{"formula": "ScZr2", "sg": "R-3m", "case": "spin-orbit: if heavy", "xc": "isotropic Eliashberg theory in r²SCAN", "superconducting critical temperature Tc from the isotropic Eliashberg equations [K]": 8.7}
{"formula": "aluminum orthoarsenate", "sg": "I-4", "xc": "r2SCAN", "modulus of rigidity [GPa]": 19, "Young's modulus (Y) [GPa]": 45}
{"formula": "CrB4", "sg": "Pnnm", "xc": "r2SCAN", "modulus of rigidity [GPa]": 280, "Young's modulus (Y) [GPa]": 632}
{"formula": "ScAlO3", "sg": "Pna21", "xc": "Boltzmann equation in the hybrid HSE06", "wave-like tunneling fraction of κL at 300 K from the Boltzmann transport equation with HSE06 [%]": 17.97, "ratio of maximum to minimum directional lattice thermal conductivity at 300 K from the Boltzmann transport equation with HSE06": 1.49, "lattice thermal conductivity along the least conductive direction at 300 K (BTE, HSE06) [W/m-K]": 4.13, "HSE06 mean relative line width of the phonon modes at 300 K from the Peierls-Boltzmann equation [%]": 1.60, "average κL at 300 K (HSE06, BTE) [W/m-K]": 4.94, "isotropically averaged κph for 20 nm grains at 300 K at the HSE06 level [W/m-K]": 2.8}
{"formula": "Sn3As3P", "sg": "I213", "xc": "HSE06", "magnetic moment [μB/atom]": 0.0}
{"formula": "HfSn2S4", "sg": "Pnma", "xc": "r²SCAN+rVV10", "average volume per atom [Å³ per atom]": 24}
{"formula": "Fe4Co3Sn", "sg": "R-3m", "xc": "r2SCAN", "magnetic moment [μB/atom]": 2.2}
{"formula": "Cu6AgAu6", "sg": "I4/mmm", "xc": "r2SCAN", "K0 [GPa]": 151}
{"formula": "TiWC2", "sg": "R-3m", "xc": "PBEsol with the coupling to phonons", "γ [mJ/(mol K²)]": 5.05}
{"formula": "Y3N2S", "sg": "P-3m1", "case": "wavelength: 555, thickness: 200", "xc": "PBEsol, for the best-conducting or the mean polarisation", "lowest plasmon excitation energy (polarization-averaged or polarized along the best-conducting direction) [eV]": 1.78, "ħω at interband Im ε = 1 (best-conducting or mean polarization) [eV]": 0.70}
{"formula": "Zn2BeSe2Br2", "sg": "P-4m2", "xc": "HSE06", "theoretical min. direct gap [eV]": 3.88, "density [g/cm³]": 3.21, "energy relative to competing phases [meV atom⁻¹]": 47}
{"formula": "Pr2ZnSn4", "sg": "Pnma", "xc": "r2SCAN", "ratio of the second-largest to the largest principal plasma energy": 0.99, "flat-surface solar absorptance [%]": 38, "daylight transmittance at a film thickness of 10 nm [%]": 21, "LSPR quality factor −ε′/ε″ (λ = 633 nm)": 0.13, "power reflection coefficient at 633 nm [%]": 58, "633 nm reflectivity contrast between light polarizations [points]": 2}
{"formula": "MgTa3N4", "sg": "Pmma", "xc": "r2SCAN", "density [g/cm³]": 12.52, "E_coh [eV/atom]": 6.89, "electronic DOS g(EF) [per eV per atom]": 0.171}
{"formula": "Hf2CN(1 0 0)", "sg": "Fd-3m", "xc": "r2SCAN", "specific surface energy [J/m2]": 1.8}
{"formula": "bismuth orthosilicate", "sg": "I-43d", "xc": "r²SCAN+rVV10", "density [g/cm³]": 6.87, "energy relative to competing phases [meV atom⁻¹]": -18, "E_coh [eV/atom]": 5.32, "measured": "density 6.8 g/cm³ (single crystal)"}
{"formula": "MgIn2As2Se2S2", "sg": "P-3m1", "xc": "r²SCAN with spin-orbit coupling", "E_inv (r2SCAN, negative for inverted bands) [eV]": 0.12}
{"formula": "NaCuO2", "sg": "Cmcm", "case": "temperature: 300, mass of: Na, mass: 39.1", "xc": "Boltzmann equation in the hybrid HSE06, with Na's mass set to 39.1", "orientationally averaged κph at T = 300 K from the BTE with HSE06 force constants and an artificial mass for one element [W/m-K]": 6.72, "largest eigenvalue of the κl tensor at 300 K (Peierls–Boltzmann equation, HSE06, mass of one species rescaled) [W/m-K]": 14.29, "lowest directional κL at 300 K from the HSE06 phonon Boltzmann transport equation with one element's mass modified [W/m-K]": 2.46, "κL,max/κL,min at 300 K (HSE06 phonon BTE, mass of one element altered)": 5.80, "isotopically pure κ_lat at 300 K (orientational average, phonon BTE, HSE06, mass substitution on one element) [W/m-K]": 6.79, "phonon ⟨Γ/ω⟩ at 300 K (HSE06, BTE, modified mass for one element) [%]": 3.56}
{"formula": "TaW3O9F3", "sg": "R32", "xc": "r2SCAN", "average volume per atom [Å³ per atom]": 14}
{"formula": "Be2PH", "sg": "P21/m", "case": "element: P", "xc": "an NMR calculation (GIPAW in r²SCAN-L)", "Ω_max(³¹P) [ppm]": 295}
{"formula": "AgHg2AlTe4", "sg": "I-42m", "case": "temperature: 600, bands: hse06, carriers: electrons, doping: 19", "xc": "perturbation theory (r²SCAN)", "ε∞ (AMSET input)": 10.5}
{"formula": "Ni4BeSi(1 1 -2)", "sg": "C2/m", "case": "no spin", "xc": "r2SCAN", "vacuum work function [eV]": 5.1}
{"formula": "La2Ge3Te5Se3S2", "sg": "Pmn21", "xc": "vdW-DF3-opt2", "formation enthalpy [eV/atom]": -0.8}
{"formula": "GaAl2Sb3", "sg": "I-4m2", "xc": "HSE06", "theoretical electronic band gap [eV]": 1.4}
{"formula": "ordered Sn0.75Ge0.25As", "sg": "Pm-3m", "xc": "r2SCAN", "density [g/cm³]": 6.64, "energy relative to competing phases [meV atom⁻¹]": 92, "E_coh [eV/atom]": 3.10, "electronic DOS g(EF) [per eV per atom]": 0.35}
{"formula": "BeGaAsTe", "sg": "Pmn21", "xc": "HSE06 with spin-orbit coupling where it matters, at 300 K", "m*_DOS,e (HSE06) [m₀]": 1.01}
{"formula": "Cu2CdGeSe2S2", "sg": "C2", "xc": "Boltzmann equation in r²SCAN", "off-diagonal fraction κOD/κL at 300 K (BTE, r2SCAN) [%]": 2.70, "highest-to-lowest directional ratio of lattice thermal conductivity κl at 300 K obtained by solving the BTE with r2SCAN force constants": 1.13, "minimum principal component of κph(300 K) from the BTE at the r²SCAN level [W/m-K]": 3.45, "mean ratio of phonon line width to phonon frequency at 300 K (DFT-BTE, r2SCAN) [%]": 3.31, "lattice thermal conductivity (κxx + κyy + κzz)/3 at 300 K (r2SCAN, BTE) [W/m-K]": 3.68}
{"formula": "tantalum oxide phosphate", "sg": "P4/n", "xc": "r²SCAN+rVV10", "modulus of rigidity [GPa]": 77, "Young's modulus (Y) [GPa]": 176}
{"formula": "BN", "sg": "P63/mmc", "xc": "r2SCAN", "formation enthalpy [eV/atom]": -1.4, "measured": "formation enthalpy -60.2 kcal/mol (hexagonal, 298 K, fluorine combustion calorimetry)"}
{"formula": "VMo4GeB2", "sg": "I4/mcm", "xc": "r2SCAN", "magnetic moment [μB/atom]": 0.0}
{"formula": "Ba2PbTiO6", "sg": "Fm-3m", "xc": "r2SCAN", "magnetic moment [μB/atom]": 0.0}
{"formula": "FeGeO3F", "sg": "Amm2", "xc": "r²SCAN+U", "theoretical electronic band gap [eV]": 2.7}
{"formula": "LuZnF5", "sg": "C2/c", "xc": "r2SCAN", "K0 [GPa]": 102}